Crystal  Space group  System  Theory  Remark  Result
wurtzite gallium nitride  P6₃mc  complex of substitutional oxygen on the nitrogen site and a gallium monovacancy, net magnetization 1 μB (q = -1), 0 μB (q = -2)  r2SCAN + one-dimensional multiphonon theory with HSE06 coupling  other routes probably dominate; such values missed their lab check badly, and real capture can be far faster  direct MPE electron capture cross section at room temperature (initial charge -1) 9.2e-21 cm²
4H-SiC  P63mc  Si on C's site next to a vacancy of C, on the hexagonal site of C and the quasi-cubic site of C, net spin 0 μB at charge 0 and 1 μB at charge -1  HISS + one-dimensional multiphonon theory with HSE06 coupling  such values missed their lab check badly, and real capture can be far faster  direct MPE electron capture cross section at room temperature (initial charge 0) 5e-16 cm²
diamond cubic silicon  -  complex of substitutional gold and substitutional sulfur, net magnetization 2 μB (q = +1), 1 μB (q = 0)  r2SCAN + one-dimensional multiphonon theory with HSE06 coupling  the spin is unsure; the carrier changes its orbital on the way; from an extrapolated curve; other routes probably dominate; such values missed their lab check badly, and real capture can be far faster  direct NMP hole capture cross section, 300 K, charge state 0 2.2e-15 cm²